r2SCAN+rVV10 gives Al(111) with adsorbed F₂ and no other surface species or termination layer (coverage 0.91 per nm², reacted: split into 2 × F (on Al), 1 F-F bond opened) (remark: some Bader basins are ill defined) a QTAIM net charge on the adsorbate's original atoms of -1.82 e.